formula & system & functional & remark & result \\
\hline
HfO2(-111) (monoclinic, hydroxylated, terminal OH 2.3/nm², bridging OH 2.3/nm²) & band of the bend of OH bonded to two Hf (the lower in wavenumber of 2 such; one mode per cell) at the reacting site before the step O-H* + SiMe2(NMe2)2 → O-SiMe2(NMe2)* + HNMe2, 1.3 nm² cell & PBEsol & not checked against measurements; rough, from few k-points & infrared intensity (per cell, summed over both in-plane directions) 150 km/mol \\
isolated neutral Mg–In atom pair & lowest electronic state found & scalar-relativistic r2SCAN & - & highest occupied orbital energy (0.2 Å apart) -2.34 eV; highest occupied orbital energy (0.25 Å apart) -3.05 eV; highest occupied orbital energy (0.3 Å apart) -4.45 eV; highest occupied orbital energy (0.35 Å apart) -6.85 eV; highest occupied orbital energy (0.4 Å apart) -6.89 eV; highest occupied orbital energy (0.45 Å apart) -6.36 eV \\
amorphous In-Ga-Zn oxide (In:Ga:Zn = 3:1:2) & O atom (bonded to 2 Ga and 1 Zn; 2.56 Å from the defect) at an O vacancy (charge +2; the missing O was bonded to 1 In, 1 Ga and 2 Zn; nearest metals Ga at 1.9 Å, In at 2.4 Å, Zn at 2.4 Å, Zn at 2.9 Å and Zn at 3.0 Å) & r2SCAN & such values missed their lab check; a learned potential made the glass; includes a lasting rearrangement of the glass & quadrupole coupling C_Q of ¹⁷O 3.27 MHz; field-gradient asymmetry η 0.69 \\
wurtzite AlN with Zn on 16.7% of the cation sites and Ti on 16.7% of the cation sites & stress-free, one quasi-random Al32Zn8Ti8N48 cell, single domain & HSE06 & not checked against measurements & piezoelectric constant e33 1.57 C/m²; piezoelectric constant e31 -0.52 C/m²; piezoelectric constant e15 -0.22 C/m²; piezoelectric constant e31,f of a clamped film -1.16 C/m² \\